Calculated properties

- Al2B3N5 (No. 160), Si(Al) center (site 2 of 2), 1 out of 8: HSE06+D3(BJ) calculated largest Eg near the Fermi energy 3.674 eV, calculated ε(lowest unoccupied) − ε(highest occupied) 0.000 eV
- thiospinel nickel cobalt sulfide: GGA-PBEsol DOS near EF (about ±0.4 eV) 0.526 states/eV per atom
- 4H-silicon carbide, Al(Si) center (site 1 of 2), 1 out of 16: GGA-PBEsol (remark: doubtful: it includes the strain energy of another functional's geometry) substitution energy 1.80 eV
- WRuO4 (P-421m), (100) surface, 9.5 Å film: GGA-PBE CBM depth below vacuum 5.57 eV
- TiMo5Co4Si6 (Amm2): r²SCAN E_form -0.44 eV atom⁻¹
- ordered Si0.5Ge0.25Sn0.25 (No. 160), Al(Si) center (next to 1 Ge and 3 Sn), 1 out of 14: r²SCAN unit-cell parameter a 4.082 Å, cell length c 20.28 Å, avg. dopant–NN distance (4 neighbors) 2.556 Å, relative change in mean atomic volume 0.533 %
- AsSbSe2Te (No. 160), sheet, 3-layer: r²SCAN+D3(BJ) (remark: doubtful) calculated band gap 0.45 eV
- WSSe (No. 164), Cl(S) center, 1 out of 8: MS2 (remark: doubtful) net spin magnetic moment per cell 0.128 μ_B, largest on-site spin moment 0.033 μ_B